Computed values

DFT-PBEsol predicts that HfVSe4 [Pc] (biaxially strained by +1.5% in the (001) plane) has a net magnetization of 0.17 μB per atom.
RPBE gives Fe3Co2Pd [P4/mmm] a net magnetization of 2.05 μB per atom.